DFT results

| Crystal | Case | Functional | Remark | Interaction energy (1.5 Å apart) [eV] | Interaction energy (1.6 Å apart) [eV] | Interaction energy (1.8 Å apart) [eV] | Interaction energy (2 Å apart) [eV] | Interaction energy (2.2 Å apart) [eV] | Interaction energy (2.4 Å apart) [eV] |
|---|---|---|---|---|---|---|---|---|---|
| isolated neutral B–Kr diatomic system | lowest-lying state found, measured from the free-atom dissociation limit | scalar-relativistic PBE0 | not checked against measurements | 5.660 | 3.929 | 1.982 | 1.025 | 0.520 | 0.249 |